Computed values

CaNaSCl (space group R3m) / DD-PBE0 / calculated smallest direct gap 5.422 eV
AgAlGeO4 (space group I-4) / HISS / calculated smallest direct gap 4.859 eV